lithium indium diphosphate in P2_1; HSE06; net moment: 0.0 μB/atom
CsBaFe2O3N in P-1; r²SCAN; largest atomic moment: 3.25 μB; magnetisation: 0.00 T; lead of parallel spins over the best other order: -560 meV per magnetic atom
LiBe2BO4 in I-42m; r²SCAN; net moment: 0.0 μB/atom
Fe2CoAl2 in I4/mmm; r²SCAN; volume: 12 Å³/atom
YbIn2S4 in Cccm; HSE06; calculated band gap: 1.5 eV
CuSiB6 in Cmce; HSEsol; calculated band gap: 1.6 eV
RhBeAl in Pnma; r²SCAN; energy of formation: -0.6 eV/atom
TlBiF4 in Pmn2_1; r²SCAN; calculated band gap: 3.9 eV